1. clean bixbyite In2O3(111), ligand transfer O* + NbF5 → O-NbF4* + F*, which hands F to a top In atom (originally bonded to 5 O), 1.78 nm² supercell: RPBE//r²SCAN+rVV10 (remark: not checked against measurements; a halogen has also taken the site of a surface O) reaction energy from the separated reactants to the product, at the best site found -0.64 eV
2. α-cristobalite SiO2(101) surface with 4.9 single silanol groups per nm², band of the umbrella of CH3 bonded to Al (4 modes per cell) at the reacting site after the step O-SiMe3* + Al2Me6 → O-Al2Me5* + SiMe4 (earlier: SiMe3(NMe2) binds at O-H and loses NMe2 as HNMe2), 1.6 nm² surface cell: PBEsol (remark: not checked against measurements; the product may have lower forms) integrated IR absorption intensity per cell, polarised along the surface normal 32 km/mol